At the r2SCAN level, Ni3Pt4Al in I4/mmm shows a shear modulus G of 92 GPa and a Young's modulus (Y) of 242 GPa.

At the r2SCAN level, Sr15BiGe16O48 in I4mm shows a volume per atom of 11.1 A^3/atom.

At the r2SCAN level, La3Ni3Sn4 in I-43d shows a shear modulus G of 18 GPa and a Young's modulus (Y) of 51 GPa.

At the the study of a defect (r2SCAN, against HSE06's band edges) level, N_O in Bi2Ge3O9 in P6_3/m shows a ΔH_f of the defect at E_F = E_VBM + E_g/2 in its most favorable growth limit of 2.51 eV.

At the the study of doping limits (r2SCAN+rVV10, against HSE06's band edges) level, KAlSb4 in Pnma shows an n-type doping limit below the conduction band minimum of -0.56 eV and a Fermi-level limit for hole doping, measured upward from the top of the valence band of -0.25 eV.

According to r2SCAN, against HSE06's band edges, La_Sr in Sr5Ga6O14 in P2_1/c has a donor transition level below the conduction band minimum of 0.04 eV, an acceptor level above the VBM of 4.72 eV and a distance of the deepest charge transition level from the closer band edge of 0.04 eV.

At the GW (G0W0@r2SCAN) level, ZnAlSbTe in R3m (start: r²SCAN) shows a computed band gap E_g of 2.29 eV.

According to HSE06, Pb8Ti7SnO24 in Pm-3m has a computed band gap E_g of 2.83 eV.